Crystal	Symmetry	Theory	Electron-phonon resistivity at 300 K along the direction of highest conductivity [uOhm cm]	Mean current spin polarization ⟨P⟩ (e-ph scattering only) [%]	abs(mean current spin polarization), e–ph scattering only [%]	Maximum spin polarization of the phonon-limited current over all directions [%]
B2 FeCo	Pm-3m	DFT (PBEsol)	2.44	94	94	94